DFT results

Experiment gives CsBr (CsCl type, Pm-3m) a density of 4.44 g/cm³ (293 K). Experiment gives CsBr (Pm-3m) a cohesive energy of 139.7 kcal/mol (experimental atomization energy per formula unit). r²SCAN+rVV10 gives rock-salt CsBr a mass density of 3.74 g/cm3 and a cohesive energy E_c of 3.14 eV/atom.
As measured, YBr3 (R-3) has a density of 3.95 g/cm³ (FeCl3 type) and a cohesive energy of 4.12 eV per atom (heats of formation). r²SCAN+rVV10 gives YBr3 (R-3) a mass density of 3.99 g/cm3, a formation energy ΔE_cp relative to the most competing phases of -245 meV/atom and a cohesive energy E_c of 4.33 eV/atom.
r²SCAN+rVV10 predicts that NiMnO3 (P2_12_12_1) has a mass density of 5.98 g/cm3, a formation energy ΔE_cp relative to the most competing phases of 160 meV/atom and a cohesive energy E_c of 5.03 eV/atom.
When Cu3SnS4 (I-42m) is measured, the density is 4.56 g/cm³ (kuramite). r2SCAN predicts that Cu3SnS4 (I-42m) has a mass density of 4.73 g/cm3, a cohesive energy E_c of 3.77 eV/atom and a Fermi-level density of states of 0.483 per eV per atom.